First-principles data

- PdPt₄Zn₂ (R3̄m): DFT-r2SCAN imaginary part of the dielectric constant due to interband transitions at 0.5 eV 55, imaginary part of the dielectric constant due to interband transitions at 0.75 eV 45, imaginary part of the dielectric constant due to interband transitions at 1 eV 49, imaginary part of the dielectric constant due to interband transitions at 1.25 eV 32, imaginary part of the dielectric constant due to interband transitions at 1.5 eV 25, imaginary part of the dielectric constant due to interband transitions at 2 eV 18
- YRu2As2 (I4/mmm): DFT-r2SCAN imaginary part of the dielectric constant due to interband transitions at 0.5 eV 25, imaginary part of the dielectric constant due to interband transitions at 0.75 eV 28, imaginary part of the dielectric constant due to interband transitions at 1 eV 23, imaginary part of the dielectric constant due to interband transitions at 1.25 eV 18, imaginary part of the dielectric constant due to interband transitions at 1.5 eV 14, imaginary part of the dielectric constant due to interband transitions at 2 eV 16
- TaTc (Pm3̄m): DFT-r2SCAN imaginary part of the dielectric constant due to interband transitions at 0.5 eV 10, imaginary part of the dielectric constant due to interband transitions at 0.75 eV 4.3, imaginary part of the dielectric constant due to interband transitions at 1 eV 7.8, imaginary part of the dielectric constant due to interband transitions at 1.25 eV 9.8, imaginary part of the dielectric constant due to interband transitions at 1.5 eV 14, imaginary part of the dielectric constant due to interband transitions at 2 eV 39
- MoCoZn₂ (P4mm): DFT-r2SCAN imaginary part of the dielectric constant due to interband transitions at 3 eV 30, imaginary part of the dielectric constant due to interband transitions at 5 eV 8.9
- Pt₄AlSi₃ (Pm): DFT-r2SCAN imaginary part of the dielectric constant due to interband transitions at 0.5 eV 21, imaginary part of the dielectric constant due to interband transitions at 0.75 eV 8.3, imaginary part of the dielectric constant due to interband transitions at 1 eV 5.6, imaginary part of the dielectric constant due to interband transitions at 1.25 eV 8.0, imaginary part of the dielectric constant due to interband transitions at 1.5 eV 10, imaginary part of the dielectric constant due to interband transitions at 2 eV 15
- CuNb₄Se₈ (C2/m): r2SCAN+rVV10 imaginary part of the dielectric constant due to interband transitions at 3 eV 10, imaginary part of the dielectric constant due to interband transitions at 5 eV 11
- MgRhPtAl (F4̄3m): DFT-r2SCAN imaginary part of the dielectric constant due to interband transitions at 0.5 eV 40, imaginary part of the dielectric constant due to interband transitions at 0.75 eV 27, imaginary part of the dielectric constant due to interband transitions at 1 eV 22, imaginary part of the dielectric constant due to interband transitions at 1.25 eV 20, imaginary part of the dielectric constant due to interband transitions at 1.5 eV 19, imaginary part of the dielectric constant due to interband transitions at 2 eV 16
- Y₄CoIn₃ (P4/mmm): DFT-r2SCAN imaginary part of the dielectric constant due to interband transitions at 3 eV 14, imaginary part of the dielectric constant due to interband transitions at 5 eV 6.8
- monoclinic Pt₃Si: DFT-r2SCAN imaginary part of the dielectric constant due to interband transitions at 3 eV 16, imaginary part of the dielectric constant due to interband transitions at 5 eV 9.1
- Mg₆IrGa₂ (P6̄2m): DFT-r2SCAN imaginary part of the dielectric constant due to interband transitions at 0.5 eV 80, imaginary part of the dielectric constant due to interband transitions at 0.75 eV 74, imaginary part of the dielectric constant due to interband transitions at 1 eV 60, imaginary part of the dielectric constant due to interband transitions at 1.25 eV 31, imaginary part of the dielectric constant due to interband transitions at 1.5 eV 28, imaginary part of the dielectric constant due to interband transitions at 2 eV 26
- Mg₃Au₂Al₇ (R3̄m): DFT-r2SCAN imaginary part of the dielectric constant due to interband transitions at 3 eV 12, imaginary part of the dielectric constant due to interband transitions at 5 eV 2.6
- MoRh₂Ir (Cmcm): DFT-r2SCAN imaginary part of the dielectric constant due to interband transitions at 3 eV 39, imaginary part of the dielectric constant due to interband transitions at 5 eV 9.3
- Mg₂AuGe (P4/mmm): DFT-r2SCAN imaginary part of the dielectric constant due to interband transitions at 3 eV 5.9, imaginary part of the dielectric constant due to interband transitions at 5 eV 3.2
- eta-carbide-type Ti₄Ni₂O: DFT-r2SCAN imaginary part of the dielectric constant due to interband transitions at 3 eV 20, imaginary part of the dielectric constant due to interband transitions at 5 eV 8.9
- Sr₆RhPt₂ (P3̄1m): DFT-r2SCAN imaginary part of the dielectric constant due to interband transitions at 3 eV 6.1, imaginary part of the dielectric constant due to interband transitions at 5 eV 3.3
- La₃RuIn (P2₁/m): DFT-r2SCAN imaginary part of the dielectric constant due to interband transitions at 3 eV 13, imaginary part of the dielectric constant due to interband transitions at 5 eV 5.9